Q: What does HSE06@PBE give for WMoS4 in P-3m1?
A: The computed smallest direct gap is 2.196 eV.
In the lab, Mo0.5W0.5S2 (alloy, P63/mmc) shows a smallest direct gap of 1.86 eV (300 K, A exciton transition energy, exciton binding not added).

Q: What does MACE-MPA-0 (machine-learned potential) give for SrAl2TiO6 in R32 (at 6 GPa)?
A: The volume is 10.0 Å³ per atom.